Calculated properties

Compound & Symmetry & System & Method & Mean atomic volume [A^3/atom] \\
\hline
chalcopyrite zinc tin phosphide & I-42d & -2% (001) biaxial strain & PET-MAD-S 1.6 (machine-learned potential) & 22.2 \\
orthorhombic Pd2Nb & Immm & -1.2% (001) biaxial strain & r²SCAN & 15.4 \\
hexagonal PbZnSi4N2 & P-6m2 & - & optB88-vdW & 16.9 \\
Cs2CdSnTeSe3 & Cm & - & r²SCAN & 35.9 \\